Simulation summary

Mo₄Cu₃Pt (Fmm2) was studied in LAK, where its calculated band gap equals 0.0 eV.